1. 3R-tantalum diselenide (R3m, #160): r²SCAN+D4 total magnetic moment per atom 0.00 μ_B/atom
2. WV$_{15}$Nb$_{15}$HfO$_{80}$ (Pm, #6): r²SCAN total magnetic moment per atom 0.00 μ_B/atom
3. zinc-blende gallium antimonide (F$\bar{4}$3m, #216): HSE total magnetic moment per atom 0.00 μ_B/atom
4. Ga$_{11}$InZr$_{4}$ (I4/mmm, #139): r²SCAN total magnetic moment per atom 0.00 μ_B/atom
5. W$_{2}$KCs$_{3}$S$_{8}$ (C2/c, #15): HSE06+D3 total magnetic moment per atom 0.00 μ_B/atom
6. Pr$_{2}$SeS$_{2}$ (Pnma, #62): HSE06+D3 (remark: 4f moments left out) total magnetic moment per atom 0.00 μ_B/atom
7. Nb$_{37}$Hf$_{12}$Ge$_{23}$ (Pm, #6): r²SCAN total magnetic moment per atom 0.00 μ_B/atom
8. Fe4CoAs3Se (Cm): r²SCAN total magnetic moment per atom 1.36 μ_B/atom
9. V$_{2}$TaC$_{2}$As$_{2}$ (P$\bar{3}$m1, #164): GGA-PBEsol total magnetic moment per atom 0.00 μ_B/atom
10. CaInS2Cl (P3m1): HSE total magnetic moment per atom 0.00 μ_B/atom
11. Ni$_{5}$O$_{8}$ (R$\bar{3}$m, #166): r²SCAN+U total magnetic moment per atom 0.00 μ_B/atom
12. BeGaPTe (R3m): r²SCAN+rVV10 total magnetic moment per atom 0.00 μ_B/atom